At the r²SCAN+rVV10 with HSE06 band edges level, Fm-3m PtIn2(111) on F-43m BeS(111)A, fit 2 (remark: this method failed a lab check: a barrier's change between two metals on one substrate) shows a Schottky barrier height for electrons of 1.93 eV and a Schottky barrier height for holes of 2.14 eV.
At the r²SCAN+rVV10 level, P63/mmc Sr(0001) on Fm-3m La(111) shows a work of separation of 1.31 J m-2, a closest atomic contact across the interface of 3.71 Å and a work function difference (Sr minus La) of -0.565 eV.